Computed values

w-AlN:La with La at 16.7% of cation sites, (0001) film, equibiaxial strain +2%, one SQS realization (Al40La8N48), single polarization domain / PBEsol (remark: not checked against measurements) / elastic stiffness coefficient c11 (Voigt notation): 248 GPa / elastic stiffness coefficient c12 (Voigt notation): 107 GPa / elastic stiffness coefficient c13 (Voigt notation): 99 GPa / elastic stiffness coefficient c33 (Voigt notation): 254 GPa / elastic stiffness coefficient c44 (Voigt notation): 79 GPa
ZrO2 (polar orthorhombic, No. 29) doped with Al and Nb on 12.5% and 12.5% of the cation sites respectively, stress-free, one Zr24Al4Nb4O64 SQS, monodomain, 1 = long axis, 3 = polarization direction with fluorite as the nonpolar reference / PBEsol (remark: not checked against measurements) / elastic stiffness coefficient c11 (Voigt notation): 241 GPa / elastic stiffness coefficient c22 (Voigt notation): 343 GPa / elastic stiffness coefficient c33 (Voigt notation): 333 GPa / elastic stiffness coefficient c23 (Voigt notation): 116 GPa / elastic stiffness coefficient c13 (Voigt notation): 61 GPa / elastic stiffness coefficient c12 (Voigt notation): 94 GPa
Pca21-phase HfO2 doped with 3.12% La and 3.12% Gd (cation-site basis) and containing 1.56% compensating O vacancies (O-site basis), stress-free, one Hf30LaGdO63 SQS, monodomain, 1 = long axis, 3 = polarization direction with fluorite as the nonpolar reference / HSE06 (remark: not checked against measurements) / elastic stiffness coefficient c11 (Voigt notation): 356 GPa / elastic stiffness coefficient c22 (Voigt notation): 388 GPa / elastic stiffness coefficient c33 (Voigt notation): 388 GPa / elastic stiffness coefficient c23 (Voigt notation): 123 GPa / elastic stiffness coefficient c13 (Voigt notation): 103 GPa / elastic stiffness coefficient c12 (Voigt notation): 135 GPa
polar orthorhombic (Pca21) Hf0.5Zr0.5O2 with Zn on 3.12% of the cation sites and compensating vacancies on 1.56% of the O sites, (001)-oriented film, ε = 0% (biaxial), one Zr16Hf15ZnO63 special quasirandom structure, monodomain, x1 along the long cell axis, x3 along P referenced to fluorite / r2SCAN+rVV10 (remark: not checked against measurements) / elastic stiffness coefficient c11 (Voigt notation): 368 GPa / elastic stiffness coefficient c22 (Voigt notation): 385 GPa / elastic stiffness coefficient c33 (Voigt notation): 385 GPa / elastic stiffness coefficient c23 (Voigt notation): 128 GPa / elastic stiffness coefficient c13 (Voigt notation): 112 GPa / elastic stiffness coefficient c12 (Voigt notation): 142 GPa
w-GaN:Gd with Gd at 16.7% of cation sites, (0001) film, equibiaxial strain -2%, one SQS realization (Ga40Gd8N48), single polarization domain / r2SCAN+rVV10 (remark: not checked against measurements) / elastic stiffness coefficient c11 (Voigt notation): 303 GPa / elastic stiffness coefficient c12 (Voigt notation): 152 GPa / elastic stiffness coefficient c13 (Voigt notation): 121 GPa / elastic stiffness coefficient c33 (Voigt notation): 322 GPa / elastic stiffness coefficient c44 (Voigt notation): 65 GPa
O-doped wurtzite Al0.75Sc0.25N with O on 6.25% of anion sites and charge-compensating vacancies on 2.08% of cation sites, (0001) film, equibiaxial strain 0%, one SQS realization (Al35Sc12N45O3), single polarization domain / r2SCAN (remark: not checked against measurements) / elastic stiffness coefficient c11 (Voigt notation): 316 GPa / elastic stiffness coefficient c12 (Voigt notation): 142 GPa / elastic stiffness coefficient c13 (Voigt notation): 118 GPa / elastic stiffness coefficient c33 (Voigt notation): 253 GPa / elastic stiffness coefficient c44 (Voigt notation): 101 GPa
polar orthorhombic (Pca21) ZrO2 with Ba on 3.12% of the cation sites and compensating vacancies on 1.56% of the O sites, stress-free, one Zr31BaO63 SQS, monodomain, 1 = long axis, 3 = polarization direction with fluorite as the nonpolar reference / LDA (remark: not checked against measurements) / elastic stiffness coefficient c11 (Voigt notation): 380 GPa / elastic stiffness coefficient c22 (Voigt notation): 354 GPa / elastic stiffness coefficient c33 (Voigt notation): 349 GPa / elastic stiffness coefficient c23 (Voigt notation): 119 GPa / elastic stiffness coefficient c13 (Voigt notation): 121 GPa / elastic stiffness coefficient c12 (Voigt notation): 152 GPa
w-Ga0.75Sc0.25N:In with In at 16.7% of cation sites, unstressed single-domain crystal, disorder represented by a single Ga28Sc12In8N48 quasirandom cell / PBEsol (remark: not checked against measurements) / elastic stiffness coefficient c11 (Voigt notation): 264 GPa / elastic stiffness coefficient c12 (Voigt notation): 129 GPa / elastic stiffness coefficient c13 (Voigt notation): 113 GPa / elastic stiffness coefficient c33 (Voigt notation): 237 GPa / elastic stiffness coefficient c44 (Voigt notation): 68 GPa
Mg/Si co-substituted wurtzite AlN with cation-site fractions of 8.33% Mg and 8.33% Si, (0001) film, equibiaxial strain -2%, one SQS realization (Al40Mg4Si4N48), single polarization domain / r2SCAN (remark: not checked against measurements) / elastic stiffness coefficient c11 (Voigt notation): 429 GPa / elastic stiffness coefficient c12 (Voigt notation): 164 GPa / elastic stiffness coefficient c13 (Voigt notation): 107 GPa / elastic stiffness coefficient c33 (Voigt notation): 418 GPa / elastic stiffness coefficient c44 (Voigt notation): 110 GPa
wurtzite AlN with Zn on 6.25% of the cation sites and Mo on 2.08% of the cation sites, stress-free, one quasi-random Al44Zn3MoN48 cell, single domain / PBEsol (remark: not checked against measurements) / elastic stiffness coefficient c11 (Voigt notation): 359 GPa / elastic stiffness coefficient c12 (Voigt notation): 135 GPa / elastic stiffness coefficient c13 (Voigt notation): 107 GPa / elastic stiffness coefficient c33 (Voigt notation): 322 GPa / elastic stiffness coefficient c44 (Voigt notation): 102 GPa
polar orthorhombic (Pca21) Hf0.5Zr0.5O2 with Sc on 6.25% of the cation sites and compensating vacancies on 1.56% of the O sites, (111) film at +3% biaxial strain, one quasi-random Hf15Zr15Sc2O63 cell, single domain, axis 1 the long one and 3 along the polarization as counted from fluorite / r2SCAN+rVV10 (remark: not checked against measurements) / elastic stiffness coefficient c11 (Voigt notation): 244 GPa / elastic stiffness coefficient c22 (Voigt notation): 361 GPa / elastic stiffness coefficient c33 (Voigt notation): 369 GPa / elastic stiffness coefficient c23 (Voigt notation): 103 GPa / elastic stiffness coefficient c13 (Voigt notation): 56 GPa / elastic stiffness coefficient c12 (Voigt notation): 77 GPa
polar orthorhombic (Pca21) Hf0.5Zr0.5O2 with La on 6.25% of the cation sites and compensating vacancies on 1.56% of the O sites, (111) film at -1% biaxial strain, one quasi-random Hf15Zr15La2O63 cell, single domain, axis 1 the long one and 3 along the polarization as counted from fluorite / LDA (remark: not checked against measurements) / elastic stiffness coefficient c11 (Voigt notation): 398 GPa / elastic stiffness coefficient c22 (Voigt notation): 374 GPa / elastic stiffness coefficient c33 (Voigt notation): 368 GPa / elastic stiffness coefficient c23 (Voigt notation): 135 GPa / elastic stiffness coefficient c13 (Voigt notation): 138 GPa / elastic stiffness coefficient c12 (Voigt notation): 168 GPa
Zn/Hf co-substituted wurtzite AlN with cation-site fractions of 8.33% Zn and 8.33% Hf, (0001) film, equibiaxial strain -1%, one SQS realization (Al40Zn4Hf4N48), single polarization domain / LDA (remark: not checked against measurements) / elastic stiffness coefficient c11 (Voigt notation): 369 GPa / elastic stiffness coefficient c12 (Voigt notation): 160 GPa / elastic stiffness coefficient c13 (Voigt notation): 125 GPa / elastic stiffness coefficient c33 (Voigt notation): 339 GPa / elastic stiffness coefficient c44 (Voigt notation): 96 GPa
polar orthorhombic (Pca21) Hf0.5Zr0.5O2 with Fe on 12.5% of the cation sites and compensating vacancies on 3.12% of the O sites, stress-free, one Hf14Zr14Fe4O62 SQS, monodomain, 1 = long axis, 3 = polarization direction with fluorite as the nonpolar reference / PBEsol (remark: not checked against measurements) / elastic stiffness coefficient c11 (Voigt notation): 297 GPa / elastic stiffness coefficient c22 (Voigt notation): 338 GPa / elastic stiffness coefficient c33 (Voigt notation): 340 GPa / elastic stiffness coefficient c23 (Voigt notation): 116 GPa / elastic stiffness coefficient c13 (Voigt notation): 88 GPa / elastic stiffness coefficient c12 (Voigt notation): 116 GPa
w-Ga0.75Sc0.25N:Y with Y at 12.5% of cation sites, unstressed single-domain crystal, disorder represented by a single Ga30Sc12Y6N48 quasirandom cell / HSE06 (remark: not checked against measurements) / elastic stiffness coefficient c11 (Voigt notation): 263 GPa / elastic stiffness coefficient c12 (Voigt notation): 139 GPa / elastic stiffness coefficient c13 (Voigt notation): 120 GPa / elastic stiffness coefficient c33 (Voigt notation): 201 GPa / elastic stiffness coefficient c44 (Voigt notation): 79 GPa
Mg/Si co-substituted wurtzite AlN with cation-site fractions of 16.7% Mg and 16.7% Si, unstressed single-domain crystal, disorder represented by a single Al32Mg8Si8N48 quasirandom cell / LDA (remark: not checked against measurements) / elastic stiffness coefficient c11 (Voigt notation): 365 GPa / elastic stiffness coefficient c12 (Voigt notation): 136 GPa / elastic stiffness coefficient c13 (Voigt notation): 110 GPa / elastic stiffness coefficient c33 (Voigt notation): 336 GPa / elastic stiffness coefficient c44 (Voigt notation): 107 GPa
polar orthorhombic (Pca21) Hf0.5Zr0.5O2 with Y on 12.5% of the cation sites and compensating vacancies on 3.12% of the O sites, (001) film at -2% biaxial strain, one quasi-random Hf14Zr14Y4O62 cell, single domain, axis 1 the long one and 3 along the polarization as counted from fluorite / r2SCAN (remark: not checked against measurements) / elastic stiffness coefficient c11 (Voigt notation): 383 GPa / elastic stiffness coefficient c22 (Voigt notation): 396 GPa / elastic stiffness coefficient c33 (Voigt notation): 417 GPa / elastic stiffness coefficient c23 (Voigt notation): 152 GPa / elastic stiffness coefficient c13 (Voigt notation): 132 GPa / elastic stiffness coefficient c12 (Voigt notation): 186 GPa
Mg/Ta co-substituted wurtzite AlN with cation-site fractions of 16.7% Mg and 8.33% Ta, (0001) film, equibiaxial strain +2%, one SQS realization (Al36Mg8Ta4N48), single polarization domain / r2SCAN+rVV10 (remark: not checked against measurements) / elastic stiffness coefficient c11 (Voigt notation): 312 GPa / elastic stiffness coefficient c12 (Voigt notation): 112 GPa / elastic stiffness coefficient c13 (Voigt notation): 111 GPa / elastic stiffness coefficient c33 (Voigt notation): 226 GPa / elastic stiffness coefficient c44 (Voigt notation): 113 GPa
wurtzite GaN with Zn on 16.7% of the cation sites and Sn on 16.7% of the cation sites, stress-free, one quasi-random Ga32Zn8Sn8N48 cell, single domain / r2SCAN+rVV10 (remark: not checked against measurements) / elastic stiffness coefficient c11 (Voigt notation): 315 GPa / elastic stiffness coefficient c12 (Voigt notation): 129 GPa / elastic stiffness coefficient c13 (Voigt notation): 97 GPa / elastic stiffness coefficient c33 (Voigt notation): 342 GPa / elastic stiffness coefficient c44 (Voigt notation): 81 GPa
Sr/Zr co-substituted wurtzite AlN with cation-site fractions of 25% Sr and 25% Zr, unstressed single-domain crystal, disorder represented by a single Al24Sr12Zr12N48 quasirandom cell / r2SCAN+rVV10 (remark: not checked against measurements) / elastic stiffness coefficient c11 (Voigt notation): 204 GPa / elastic stiffness coefficient c12 (Voigt notation): 116 GPa / elastic stiffness coefficient c13 (Voigt notation): 96 GPa / elastic stiffness coefficient c33 (Voigt notation): 140 GPa / elastic stiffness coefficient c44 (Voigt notation): 64 GPa
wurtzite GaN with Lu on 16.7% of the cation sites, (0001) film at -1% biaxial strain, one quasi-random Ga40Lu8N48 cell, single domain / LDA (remark: not checked against measurements) / elastic stiffness coefficient c11 (Voigt notation): 316 GPa / elastic stiffness coefficient c12 (Voigt notation): 150 GPa / elastic stiffness coefficient c13 (Voigt notation): 124 GPa / elastic stiffness coefficient c33 (Voigt notation): 319 GPa / elastic stiffness coefficient c44 (Voigt notation): 76 GPa
Ca/Ti co-substituted wurtzite GaN with cation-site fractions of 8.33% Ca and 8.33% Ti, (0001) film, equibiaxial strain +2%, one SQS realization (Ga40Ca4Ti4N48), single polarization domain / PBEsol (remark: not checked against measurements) / elastic stiffness coefficient c11 (Voigt notation): 263 GPa / elastic stiffness coefficient c12 (Voigt notation): 104 GPa / elastic stiffness coefficient c13 (Voigt notation): 94 GPa / elastic stiffness coefficient c33 (Voigt notation): 257 GPa / elastic stiffness coefficient c44 (Voigt notation): 80 GPa
polar orthorhombic (Pca21) HfO2 with Ba on 6.25% of the cation sites and compensating vacancies on 3.12% of the O sites, (001)-oriented film, ε = 0% (biaxial), one Hf30Ba2O62 special quasirandom structure, monodomain, x1 along the long cell axis, x3 along P referenced to fluorite / PBEsol (remark: not checked against measurements) / elastic stiffness coefficient c11 (Voigt notation): 344 GPa / elastic stiffness coefficient c22 (Voigt notation): 324 GPa / elastic stiffness coefficient c33 (Voigt notation): 336 GPa / elastic stiffness coefficient c23 (Voigt notation): 108 GPa / elastic stiffness coefficient c13 (Voigt notation): 104 GPa / elastic stiffness coefficient c12 (Voigt notation): 126 GPa
polar orthorhombic (Pca21) Hf0.5Zr0.5O2 with Ba on 3.12% of the cation sites and compensating vacancies on 1.56% of the O sites, (111) film at 0% biaxial strain, one quasi-random Zr16Hf15BaO63 cell, single domain, axis 1 the long one and 3 along the polarization as counted from fluorite / r2SCAN (remark: not checked against measurements) / elastic stiffness coefficient c11 (Voigt notation): 350 GPa / elastic stiffness coefficient c22 (Voigt notation): 366 GPa / elastic stiffness coefficient c33 (Voigt notation): 370 GPa / elastic stiffness coefficient c23 (Voigt notation): 119 GPa / elastic stiffness coefficient c13 (Voigt notation): 102 GPa / elastic stiffness coefficient c12 (Voigt notation): 129 GPa